Computed values

Formula  System  Functional  Remark  XPS chemical shift ΔE<sub>b</sub> of the Zn 2p level relative to its mean in the defect-free film [eV]
amorphous mixed oxide of indium, gallium and zinc in the atomic proportions 1:3:6  Zn atom (neighbours O at 1.81, 1.89 and 2.01 Å; nearest metal Zn at 2.70 Å; 2.38 Å from the defect) at an O vacancy (charge +2; the missing O was bonded to 4 Zn; nearest metals Zn at 2.4 Å, Zn at 2.8 Å, Zn at 3.0 Å, Zn at 3.1 Å and Ga at 3.6 Å)  HSE06 ΔSCF on r2SCAN geometries  not checked against measurements; a learned potential made the glass; includes a lasting rearrangement of the glass; without the cell's charged background, about 0.2 eV higher per unit of positive charge  1.42
amorphous In-Zn-O with In:Zn = 1:2  Zn atom (neighbours O at 1.92, 1.94, 2.01 and 2.11 Å; nearest metal Zn at 2.67 Å; 2.46 Å from the defect) at an O vacancy (charge +2; the missing O was bonded to 5 Zn; nearest metals Zn at 2.0 Å, Zn at 2.1 Å, Zn at 2.1 Å, Zn at 2.5 Å and Zn at 2.5 Å)  HSE06 ΔSCF on r2SCAN geometries  not checked against measurements; a learned potential made the glass; includes a lasting rearrangement of the glass; without the cell's charged background, about 0.2 eV higher per unit of positive charge  -0.20